Compound, Symmetry, Case, Theory, Remark, Result
a-InGaO (In:Ga = 3:1), -, "In atom (neighbours O at 2.07, 2.19, 2.21, 2.24 and 2.31 Å; H at 1.80 Å; nearest metal Ga at 3.07 Å; 1.8 Å from the defect) at interstitial H (charge -1; as H on metal; nearest metals In at 1.8 Å, In at 1.9 Å, In at 2.9 Å, In at 3.2 Å and In at 3.3 Å)", r²SCAN, "such values missed their lab check, which had only other elements; a learned potential made the glass; usually not the lowest form at this charge", ¹¹⁵In quadrupole coupling C_Q (eQV_zz/h) 169 MHz; asymmetry parameter of the nuclear quadrupole interaction 0.45
monoclinic ZrO2, P21/c, "Ag on Zr's site, net spin 1 μB at charge -2 and 0 μB at charge -3", HSE06, -, trap level E_t − E_v (2-/3-) 2.78 eV; trap depth E_c − E_t (2-/3-) 2.51 eV